Calculated properties

Task: estimate the r2SCAN+rVV10 result for C<sub>12</sub>H<sub>12</sub>Cl<sub>4</sub>Cu<sub>2</sub>N<sub>6</sub> in C2/c, monoclinic.
Answer: bulk modulus B<sub>0</sub> 15 GPa

Task: estimate the r2SCAN+rVV10 result for C6H4N3Cl in P-1.
Answer: bulk modulus B<sub>0</sub> 16 GPa

Q: What does DFT (r2SCAN) give for spinel CuIn<sub>5</sub>S<sub>8</sub>?
A: The bulk modulus B<sub>0</sub> is 76 GPa.

Task: estimate the DFT (r2SCAN) result for P<sub>2</sub>SrZn in Pnma, orthorhombic.
Answer: bulk modulus B<sub>0</sub> 60 GPa

Q: What does r2SCAN+U+rVV10 give for MoBr3 in P63/mcm?
A: The bulk modulus B<sub>0</sub> is 14 GPa.

Task: estimate the r2SCAN+U result for Cs2V5O13 in I4mm.
Answer: bulk modulus B<sub>0</sub> 19 GPa

Task: estimate the r2SCAN+rVV10 result for C<sub>10</sub>H<sub>6</sub>N<sub>2</sub>O<sub>4</sub> in P-1, triclinic.
Answer: bulk modulus B<sub>0</sub> 13 GPa

Q: What does DFT (r2SCAN) give for CGaZr<sub>2</sub> in R-3m, rhombohedral?
A: The bulk modulus B<sub>0</sub> is 134 GPa.